DFT-PBE gives Co3Ni4Cu (P4mm) (-1% uniaxial strain along [100]) a D(E) averaged from about 0.2 eV below to about 0.2 eV above E_F of 1.218 states/eV per atom, a DOS spin polarization near E_F of -72.58 %, a largest on-site spin moment of 1.733 Bohr magnetons, an elastic strain energy of 0.856 meV/atom and an applied uniaxial stress (σ > 0 for tension) of -2.618 GPa.
PET-OMAD-S (machine-learned potential) gives BiInTe (P3m1) a C44 of 4.70 GPa.